First-principles data

Within HSE06 ΔSCF, an O atom (bonded to 2 Ge at 1.76 Å with an angle of 125°; 4.2 Å from the defect's centre; 5.0 Å into the amorphous GeO2 from the interface) at a Ge dangling bond (backed by three O) (charge -1; 3.4 Å into the amorphous GeO2 from the interface) in a stack of GeO2 on (001)-oriented Ge (remark: atoms' shifts narrowly missed their lab check; one small model of the interface) is found to have a core-level O 1s binding-energy shift (relative to the mean line inside the amorphous GeO2 without the defect) of -0.46 eV.
Within transition-state theory with Eckart tunneling on r²SCAN-D4//ωB97X-D3(BJ), Ir(CH2CHCH2)(CO)2 + N2O → IrO(CH2CHCH2)(CO)2 + N2 (O transfer, gas phase) (remark: the same calculation in ωB97M-V missed its lab check on rates; a far lower saddle may exist) is found to have a log10 of the rate constant in cm³ molecule⁻¹ s⁻¹ (100 °C, high-pressure limit) of -36.4, a log10 of the rate constant in cm³ molecule⁻¹ s⁻¹ (200 °C, high-pressure limit) of -31.4, a log10 of the rate constant in cm³ molecule⁻¹ s⁻¹ (300 °C, high-pressure limit) of -28.1 and a log10 of the rate constant in cm³ molecule⁻¹ s⁻¹ (400 °C, high-pressure limit) of -25.8.
Within PBE0-D3(BJ)/SMD//B3LYP-D4, the aqueous cleavage of the Si-O bond of Si(OSiH3)(OH)2-OSiH3 (a cluster model of SiO2) by F⁻ (no further explicit waters, etchant at 1 mol/L, associative path) (remark: this method missed its lab check; the change with temperature is unreliable; with so few waters the barrier may be far off) is found to have a log10 of the Eyring rate per bond in s⁻¹ (80 °C, 1 mol/L of etchant) of 6.8.
Within r²SCAN+rVV10, a w-AlN(0001) parallel-plate capacitor (RhAl(110) plates, shorted, V = 0) (8 cation planes thick, CsCl-type RhAl strained to fit the film, abrupt single-domain model, polarized from bottom to top, with one N moved from the film's outermost layer into the electrode at the bottom interface, one per 83 Å², neutral cell, planes counted from the interface that the polarization points away from) (remark: not checked against measurements; the electrode is strained by up to 6.4%; an electrode reconstructed) is found to have a density of states at the Fermi level in cation plane 7 of 0.0051 per eV per cation and a density of states at the Fermi level in cation plane 8 of 0.016 per eV per cation.
Within BEEF-vdW on rev-vdW-DF2 geometries, an ordered monolayer of the phosphonic acid C6H7O3P (R-PO(OH)2 → RPO3H* + H*, R = phenyl, H* on a surface anion) on uncoated rutile-phase SnO2(110) (remark: not checked against measurements; sensitive to the slab's thickness; a small difference, which magnifies errors; at one density or more, not every molecule is bonded to the surface; at one density or more, protons moved, so the layer isn't quite the equation's product; at one density or more, a proton has passed between the heads, so the equation gives their average form) is found to have a reaction energy per added molecule (on going from 3.11 to 4.66 per nm², negative if favourable) of -0.5 eV.
Within PBE0-D3(BJ) on r²SCAN+rVV10 geometries, the reaction Na-O + HF → Na-F + H-O of one molecule with one Na-O bond in amorphous Na2Si2O5 (at one 2.55 Å bond picked for a low transition state, with the attacked Na bonded to 5 O, and the leaving O to 1 Si and 3 Na at angles of 84°, 89° and 161° to the bond) (remark: a learned potential made the glass) is found to have a calculated gap of the cell at Γ (before the molecule comes) of 6.20 eV.
Within harmonic transition-state theory on RPBE//rev-vdW-DF2, the SiH2Cl–H bond-breaking step SiH3Cl* → SiH2Cl* + H* on Ni-terminated δ-Ni2Si(100) (b < a < c) with 5.7 Cl nm⁻² preadsorbed (in-plane cell area 1.05 nm²) (remark: the barrier may be too high, as the path starts above the reactants' lowest state) is found to have a log10 of the backward rate constant in s⁻¹ (300 °C, per site at unit coverages) of 7.8 and a log10 of the reaction probability per collision from the gas (300 °C, if the layer doesn't block it) of -4.3.
A complex of substitutional Mg on the Si site and substitutional B on the Si site (Mg_Si–B_Si) in 4H-carborundum (4H polytype, charge 0, C1 symmetry, local vibrational mode: the highest of 3, mostly of atoms other than the defect's B, in a phonon gap) was studied in r²SCAN (remark: the ground state's spin is unsure), where its share of the mode's kinetic energy (on a C 1.76 Å from the defect's B) equals 0.33, its share of the mode's kinetic energy (on a C 1.75 Å from the defect's B) equals 0.23, its share of the mode's kinetic energy (on the defect's B) equals 0.09 and its share of the mode's kinetic energy (on a C 1.79 Å from the defect's B) equals 0.05.
An O atom (bonded to 4 Zr at 2.19 to 2.36 Å; 4.5 Å from the defect's centre; 5.4 Å into the amorphous ZrO2 from the other interface) at an O vacancy (charge +2; 5.6 Å into the amorphous ZrO2 from the interface) in a stack of amorphous ZrO2/amorphous Al2O3 heterostructure was studied in PBEsol ΔSCF on HSE06 geometries (remark: atoms' shifts narrowly missed their lab check; one small model of the interface; includes a wider rearrangement of the stack), where its core-level O 1s binding-energy shift (relative to the same atom without the defect) equals 0.28 eV, its initial-state part of the O 1s shift (relative to the same atom without the defect) equals 0.23 eV and its final-state (screening) part of the O 1s shift (relative to the same atom without the defect) equals 0.05 eV.
Within r²SCAN molecular dynamics, the recoil ejection of F from the surface of monolayer of MoS2, then modified (added F: 1.4 per nm²) (kick along the outward normal to the F atom, which has 1 F-S bond to the surface and is outermost, 1.40 nm² cell at 0 K) (remark: not checked against measurements) is found to have an outward kinetic energy left to the F once it has escaped (estimated after a recoil of 2.715 eV) of 0.14 eV and an outward kinetic energy left to the F once it has escaped (estimated after a recoil of 3.685 eV) of 1.14 eV.
Within r²SCAN+rVV10//rev-vdW-DF2, the reaction cod* → cyclo[CH2CH2CHCHCH2CHCHCH]* + H* on Pt(111) (cod: 1,5-cyclooctadiene) (remark: not checked against measurements) is found to have a reaction energy (each species adsorbed separately) of -0.48 eV.
Substitutional O on the Sb site (O_Sb) in ordered Ga0.5Al0.5Sb in #115 (atomically ordered alloy) was studied in r²SCAN+rVV10, where its Bader charge of the O atom (defect charge +1) equals -1.71 e and its Bader charge of the O atom (defect charge -1) equals -1.73 e.